DFT results

| crystal | space group | case | method | remark | surface energy per unit area [J m⁻²] |
|---|---|---|---|---|---|
| antiperovskite Nd3InN | No. 221 | (2 1 0) surface | r2SCAN meta-GGA | - | 1.26 |
| brannerite-type magnesium metavanadate | - | (0 0 1) surface | r2SCAN meta-GGA | - | 0.52 |
| Al1 C3 Ge3 N1 | No. 6 | (1 0 1) surface | r2SCAN meta-GGA | may be polar | 2.27 |
| Cu5 Ga2 Pd1 | No. 55 | (2 0 1) surface | r2SCAN meta-GGA | - | 1.26 |
| Ho1 In5 Zn1 | No. 123 | (1 1 3) surface | r²SCAN+rVV10 | - | 0.75 |
| Al1 Nb5 Sn2 | No. 140 | (3 2 1) surface | r2SCAN meta-GGA | - | 2.01 |
| V3 Zn1 | No. 65 | (0 0 1) surface | r2SCAN meta-GGA | - | 1.96 |
| Al2 Se2 Te1 | No. 9 | (1 1 0) surface | r²SCAN+rVV10 | may be polar | 0.44 |